According to HSE, interstitial H near the interface of amorphous HfO2 on amorphous SiO2 (0.7 Å into the amorphous SiO2 from interface 2, bonded to 1 O at charge +1, bonded to 1 Hf at charge -1) (remark: one site in one model; shallow levels aren't counted; its depth differs with its charge) has a stable charge with the Fermi level at the VBM of amorphous HfO2 of 1 e and a stable charge with the Fermi level at the CBM of amorphous HfO2 of -1 e.
According to r²SCAN, O vacancy in the vicinity of the a-Al$_{2}$O$_{3}$/a-HfO$_{2}$ interface (0.3 Å into the amorphous Al2O3 from interface 2, at a site bonded to 1 Al + 2 Hf) (remark: one site in one model; shallow levels aren't counted; the defect moves or rebonds away from this site; a lower structure may be missing) has a stable charge with the Fermi level at the VBM of amorphous HfO2 of 2 e and a stable charge with the Fermi level at the CBM of amorphous HfO2 of 0.00 e.